Computed values

Zn₂YCa in P4/mmm | r2SCAN | interband ε2 at 3 eV 13 | interband ε2 at 5 eV 4.3
Cu2ZnHfS4 in I-42m | r2SCAN | splitting of the top two valence bands 0.00 eV
BaSn2P2 in R-3m | r²SCAN+rVV10 | intensity reflection coefficient at 450 nm 48 % | intensity reflection coefficient at 550 nm 48 % | intensity reflection coefficient at 633 nm 46 % | intensity reflection coefficient at 650 nm 46 %
Sn₃In₄O₁₂ in P1 | r²SCAN shifted to the HSE06 gap | lowest photon energy with direct absorption coefficient α_dir ≥ 1 μm⁻¹ 3.12 eV | calculated E_onset − Eg 0.37 eV | lowest photon energy with direct absorption coefficient α_dir ≥ 10 μm⁻¹ 4.13 eV | absorption coefficient at 589 nm from direct transitions 0.00 per μm | maximum theoretical PV efficiency for a 0.5-micrometer-thick absorber (direct absorption only) 4.0 %
CH5PO3N2 in P-1 | r²SCAN+rVV10 | elastic shear modulus 14.7 GPa | modulus of elasticity in tension 37.1 GPa | Poisson's ratio 0.26 | theoretical density 1.99 g/cm³ | inverse volume compressibility 15.5 GPa | universal anisotropic index 6.6
Hg₃BrF in Imm2 | HSE06 | calculated bandgap energy 1.46 eV
Pt₂Y₇S₂ in Imm2 | r2SCAN | bulk resistivity times mean free path along the axis where the product is largest 101 ×10⁻¹⁶ Ω m²
CaMnSnO4 in Imma | r²SCAN+U | m*h,b 1.6 m_0 | hole effective mass along the a axis 10 m_0
Sr3Sb4S9 in Pna21 | HSE06 | calculated smallest direct band-gap energy Eg,dir 1.69 eV | calculated Eg^SOC 1.63 eV | calculated Eg^dir (with SOC) 1.63 eV
Pd₄TiMg₃ in P4/mmm | r2SCAN | cell volume per atom 15.9 Å³/atom
P₂TeO₇ in P1̄ | r2SCAN | elastic tensor component C45 -3.6 GPa | elastic tensor component C46 -10.6 GPa | elastic tensor component C56 -6.1 GPa
ZnZr₂P in P2₁/m | r2SCAN | avg. Bader vol. (Zr) 15.5 Å3 | avg. Bader vol. (Zn) 18.3 Å3 | avg. Bader vol. (P) 21.1 Å3